Crystal & Symmetry & Case & Functional & Remark & Result \\
\hline
tetragonal LaPt2ZnSi(100) surface & P4/nmm & 8.4 Å thick layer & r2SCAN & - & mean distance to the nearest neighbour 2.570 Å; distance between the film's outermost nuclei 6.523 Å; shortest distance between two atoms 2.377 Å \\
rhombohedral Ga3Al4N7 & R3m & P_{N} (site 7 of 7), 14.3% P-doped & PBEsol & - & computed gap between filled and empty levels 0.000 eV \\
orthorhombic IrIn2BiO8(010) surface & Cmmm & 10.4 Å thick layer & HSE06 & not the ground state & mean distance to the nearest neighbour 2.002 Å; distance between the film's outermost nuclei 9.483 Å; shortest distance between two atoms 1.890 Å \\
monoclinic Y2O3 & C2/m & Si_{O} (site 3 of 5), 1 out of 27 & Hartree-Fock & - & net spin moment of the cell 2 μB; largest spin moment on one atom 0.929 μB \\
Sc2Al3Si2 & C2/m & - & HSE06 & - & formation energy -0.6 eV per atom \\
Pt6AlIn & Fm-3m & - & SCAN+rVV10 & - & density of states within about 0.4 eV of the Fermi level 0.516 states/eV per atom \\
tetragonal AuAg8(110) surface & I4/mmm & 6.1 Å thick layer & LDA & doubtful: it includes the strain energy of another functional's geometry & surface energy 1.3 J/m² \\
cubic Ti2PdZn & F-43m & - & PBEsol+DMFT & - & largest lasting moment of a d shell in the paramagnet 1.227 μB; largest instantaneous moment of a d shell 2.004 μB \\
Co4Ni & C2/m & - & PBEsol & - & lattice constant a 8.121 Å; lattice constant b 2.439 Å; lattice constant c 6.000 Å; density 9.439 g/cm³; mean distance to the nearest neighbour 2.436 Å; β of the conventional cell 119.3 ° \\
tetragonal Cs4RuO4 & I4/m & - & MACE-MPA-0 (machine-learned potential) & not the ground state; without LO-TO splitting & highest zone-center phonon frequency 575 cm⁻¹ \\
hexagonal CaZnPH(11-20) surface & P63mc & 4.0 Å thick layer & PBEsol & - & surface energy 0.8 J/m² \\
orthorhombic K2TlPO4(100) surface & Imm2 & 8.5 Å thick layer & HISS & - & ionization potential 6.6 eV \\
cubic La7In & Fm-3m & - & PBEsol & - & density of states within about 0.4 eV of the Fermi level 1.373 states/eV per atom \\
tetragonal Nb2Pd9Sb & P4/mmm & - & r2SCAN-L & - & density of states within about 0.4 eV of the Fermi level 0.704 states/eV per atom \\
tetragonal Ti2C & I41/amd & Sn_{Ti}, 1 out of 16 & HISS & - & density of states within about 0.4 eV of the Fermi level 0.326 states/eV per atom \\
monoclinic Pt4SSe5Te2 & Pm & v_{Pt}⁰ (next to 1 S, 3 Se and 2 Te), 24-atom cell, chemical potentials of the pure elements & r2SCAN+rVV10 & doubtful: it includes the strain energy of another functional's geometry & formation energy 2.8 eV \\
tetragonal PdTl2(101) surface & I4/mcm & 4.4 Å thick layer & HSE06 & doubtful: it includes the strain energy of another functional's geometry & surface energy 0.5 J/m² \\
monoclinic Ba2Cu3O5 & C2/m & Li_{Cu} (4-fold site), 1 out of 15 & r2SCAN+rVV10 & doubtful: it includes the strain energy of another functional's geometry & substitution energy -1.2 eV \\
tetragonal Ag2CuSnSe4 & I-42m & Ag_{Sn}⁰, 32-atom cell, chemical potentials of the pure elements & r2SCAN+SOC & doubtful: it includes the strain energy of another functional's geometry & formation energy 2.1 eV \\
W & - & Pt_{W}, 1 out of 32 & MACE-MPA-0 (machine-learned potential) & - & substitution energy 0.9 eV \\
monoclinic TiTa2Se4(010) surface & C2/m & 8.5 Å thick layer & PBEsol & - & work function 4.3 eV \\
trigonal In3Ga3As2Sb4 & P3m1 & Cd_{In} (site 1 of 3), 1 out of 9 & r2SCAN & doubtful & net spin moment of the cell 0.333 μB; largest spin moment on one atom 0.050 μB \\
Ca3Ag2Ga & P4/mmm & La substituting for Ca (next to 8 Ag), 3.7% La & LDA & - & density of states within about 0.4 eV of the Fermi level 0.613 states/eV per atom \\
orthorhombic LiH2SeI & Pmma & v_{I}⁰, supercell size: 40 atoms & HSE06 & - & mean outward shift of the defect site's first shell of neighbours -0.312 Å; largest shift of a host atom 0.688 Å \\